Simulation summary

bare TiN(100) slab, reaction [C6H6N]* + TiI4 → I* + [C6H6N]TiI3* at a full inhibitor layer of aniline (bound by aniline → C6H6N* + ½ H2; 4.5 per nm²), cell footprint 1.78 nm² by rev-vdW-DF2//r2SCAN+rVV10 (remark: not checked against measurements; a higher saddle may lie on the way; from a constrained structure, not a true saddle) => ΔE‡ relative to the separated reactants 1.95 eV, activation barrier relative to the adsorbed state 2.40 eV
methylated a-SiO2 representing SiOCH, with surface densities of 2.8 nm⁻² for Si-CH3 and 1.4 nm⁻² for OH, reaction O-H* + Ru(EtCp)2 → O-Ru(EtCp)* + EtCpH (Ru(EtCp)2 = bis(ethylcyclopentadienyl)ruthenium) at a full inhibitor layer of (3-aminopropyl)triethoxysilane (bound by APTES + H* → SiC7H18NO2* + C2H6O; 0.7 per nm²), cell footprint 1.45 nm² by optB88-vdW//r2SCAN+rVV10 (remark: not checked against measurements; one patch of a glass that a learned potential made; the slab may have a lower form) => ΔE‡ relative to the separated reactants 1.49 eV, activation barrier relative to the adsorbed state 2.62 eV, TS energy on the inhibited surface relative to that on the uninhibited surface, each at its best site 0.68 eV, final-state energy with products adsorbed, relative to reactants at infinite separation 0.72 eV, E(separated products) − E(separated reactants) 2.24 eV